[r2SCAN+rVV10] (2×1)-reconstructed Si(100) carrying one Cl on every dimer atom, etch step (*Ge)2SiCl2 + Cl(g) → (*Ge)SiCl3 + *Ge• (Cl• breaking the Si-Ge back bond, from the Si side; once the site has reacted with 1 Cl2; Ge in place of two of the site's Si neighbours), 1.18 nm² cell (remark: includes the strain of a crowded layer; without the halogen atom's spin-orbit coupling): ΔZPE of adsorption before reaction = 0.01 eV